Calculated properties

DFT (PBE) run on As2FeMnO6 (Cm, #8) finished: average DOS within approximately ±0.2 eV of the Fermi level = 0.296 states/eV per atom, spin polarization ratio near the Fermi energy = -51.91 %, highest spin moment of any atom = 3.585 μ_B
DFT (PBE) run on Co3NiSi4 (R3, #146), keeping the Co3PtSi4 lattice finished: average DOS within approximately ±0.2 eV of the Fermi level = 0.421 states/eV per atom
rSCAN run on Re2STe3 (P3m1, #156) finished: average DOS within approximately ±0.2 eV of the Fermi level = 0.958 states/eV per atom
DFT (PBE) run on TaNbMoP3 (P3m1), -1% biaxial strain in the (0001) plane finished: average DOS within approximately ±0.2 eV of the Fermi level = 0.385 states/eV per atom
DFT (PBE) run on L11 CoPt (R-3m), -4.5% uniaxial strain along [0001] finished: average DOS within approximately ±0.2 eV of the Fermi level = 1.086 states/eV per atom, ⟨vF⟩ = 3.734 10⁵ m/s, spin polarization ratio near the Fermi energy = -65.96 %, highest spin moment of any atom = 1.845 μ_B; vs expt.: unstrained CoPt (CuAuI type, P4/mmm): ordered moment 1.6 μB (for Co, ordered)
DFT (PBE) run on Cr2N5Ti2Zr (R3m, #160) finished: average DOS within approximately ±0.2 eV of the Fermi level = 0.362 states/eV per atom, spin polarization ratio near the Fermi energy = -20.81 %, highest spin moment of any atom = 2.315 μ_B
DFT (PBE) run on auricupride (AuCu3) finished: average DOS within approximately ±0.2 eV of the Fermi level = 0.271 states/eV per atom, modulus of rigidity (Hill average) = 45.68 GPa, Young's modulus E in the Hill approximation = 123.6 GPa, elastic constant C11 = 176.2 GPa, elastic constant C12 = 122.3 GPa, elastic constant C44 = 65.13 GPa; vs expt.: C11 190.7 GPa (fcc, single crystal, ordered), C12 135 GPa (L1_2, single crystal, 298 K), C44 66.3 GPa (single crystal); AuCu3 (fcc, Fm-3m): Young's modulus 114.74 GPa (polycrystal)
DFT-LDA run on CsCl-type AuMg, under an applied pressure of 10 GPa finished: average DOS within approximately ±0.2 eV of the Fermi level = 0.266 states/eV per atom, ⟨vF⟩ = 13.65 10⁵ m/s
WC run on CoNiPt2Si2 (R3m, #160), under an applied pressure of 20 GPa finished: average DOS within approximately ±0.2 eV of the Fermi level = 0.293 states/eV per atom
DFT-LDA run on GeSiZr (F222, #22) finished: average DOS within approximately ±0.2 eV of the Fermi level = 0.350 states/eV per atom
rVV10 run on Zr3Ag4Ge2 (P-62m) finished: average DOS within approximately ±0.2 eV of the Fermi level = 0.453 states/eV per atom
vdW-DF-cx run on SiGe (P63/mmc) finished: average DOS within approximately ±0.2 eV of the Fermi level = 0.340 states/eV per atom